DFT results

edgarbaileyite (Hg$_6$O$_7$Si$_2$), point defect Ge$_\text{Si}$, 1 out of 4; SevenNet-0 (machine-learned potential); ΔE$_{sub}$ 3.35 eV
trigonal CHfN$_3$Zr$_3$ (P3m1), point defect F$_\text{C}$, 1 out of 4; PBEsol; ΔE$_{sub}$ -2.70 eV
BTaO4 (I41/amd), W substituting for Ta, 1 in 6; PBEsol; ΔE$_{sub}$ 3.94 eV
rhombohedral Al$_8$CaSrZr$_2$ (R3m), point defect Ti$_\text{Zr}$ (next to 12 Al, 1 Ca and 3 Zr), 1 out of 8; r²SCAN; ΔE$_{sub}$ 0.87 eV
cubic Ta (Im$\bar{3}$m), point defect Zr$_\text{Ta}$, 1 out of 32; rVV10 (remark: doubtful: it includes the strain energy of another functional's geometry); ΔE$_{sub}$ 0.54 eV
trigonal CWZr (P3m1), point defect Mn$_\text{Zr}$, 1 out of 9; PBEsol (remark: doubtful: it includes the strain energy of another functional's geometry); ΔE$_{sub}$ 1.49 eV
SnSi5 (I-4m2), In substituting for Sn, 1 in 5; PBE (remark: doubtful: it includes the strain energy of another functional's geometry); ΔE$_{sub}$ 0.68 eV
rhombohedral CdN$_2$Si (R3m), point defect Ag$_\text{Cd}$, 1 out of 7; r2SCAN+rVV10 (remark: doubtful: it includes the strain energy of another functional's geometry); ΔE$_{sub}$ 1.12 eV